Computed values

Formula & Space group & System & Method & Remark & Surface formation energy [J/m2] \\
\hline
tetragonal AgAl & P4/mmm, no. 123 & (100) surface plane, 12.8 Å thick film & r2SCAN+SOC & doubtful: it includes the strain energy of another functional's geometry & 1.0 \\
orthorhombic PbSbO$_{2}$I & Cmcm, no. 63 & (100) surface plane, 5.7 Å thick film & BEEF-vdW & doubtful: it includes the strain energy of another functional's geometry & 0.4 \\
monoclinic BaNi$_{3}$P$_{2}$ & C2/m, no. 12 & (100) surface plane, 6.6 Å thick film & DFT-PBEsol & - & 1.0 \\
MgAg5Ga6 & C2/m & (010) surface, 13.2 Å film & DFT-PBEsol & - & 0.9 \\
orthorhombic YPd$_{2}$Ga & Pnma, no. 62 & (110) surface plane, 7.6 Å thick film & WC & doubtful: it includes the strain energy of another functional's geometry & 1.4 \\
MoPt4 & I4/m & (100) surface, 15.5 Å film & GAM & doubtful: it includes the strain energy of another functional's geometry & 2.4 \\
hexagonal MgRuAs & P$\bar{6}$2m, no. 189 & (10$\bar{1}$0) surface plane, 5.8 Å thick film & DFT-HSE06 & doubtful: it includes the strain energy of another functional's geometry & 1.6 \\
trigonal Ta$_{2}$W & P$\bar{3}$m1, no. 164 & (10$\bar{1}$0) surface plane, 7.9 Å thick film & TM & doubtful: it includes the strain energy of another functional's geometry & 3.6 \\
orthorhombic VNbO$_{4}$ & Pbcn, no. 60 & (010) surface plane, 17.2 Å thick film & DFT-PBEsol & - & 1.7 \\
monoclinic Pd$_{2}$Au & C2/c, no. 15 & (001) surface plane, 6.9 Å thick film & PET-MAD-S 1.6 (machine-learned potential) & - & 1.2 \\
rock-salt CrN & Fm-3m & (001) surface, 6.1 Å film & LDA (VWN) & not the ground state; doubtful: it includes the strain energy of another functional's geometry & 1.2 \\
rhombohedral Sc$_{2}$N & R$\bar{3}$m, no. 166 & (11$\bar{2}$0) surface plane, 6.4 Å thick film & SevenNet-0 (machine-learned potential) & - & 1.4 \\
orthorhombic TlHgCl$_{3}$ & Pnma, no. 62 & (010) surface plane, 4.3 Å thick film & PET-MAD-S 1.6 (machine-learned potential) & - & 0.1 \\
tetragonal Co$_{3}$Pt$_{2}$Al & P4/mmm, no. 123 & (101) surface plane, 10.4 Å thick film & DFT-PBEsol & - & 2.4 \\
monoclinic ordered Rb$_{0.5}$K$_{0.5}$BiO$_{2}$ & C2, no. 5 & (100) surface plane, 6.5 Å thick film & HISS+SOC & doubtful: it includes the strain energy of another functional's geometry & 0.4 \\
NbW6Mo5 & Immm & (001) surface, 6.7 Å film & DFT (LDA) & doubtful: it includes the strain energy of another functional's geometry & 3.7 \\